Calculated properties

Q: What does DFT (r2SCAN) give for TiV₃O₈ (space group #25) (remark: doubtful: it includes the strain energy of another functional's geometry)?
A: The ΔEf is -2.78 eV atom⁻¹.

Q: What does DFT-PBEsol give for cubic KNbO₃ (remark: doubtful)?
A: The closest interatomic contact involving niobium is 1.990 Å.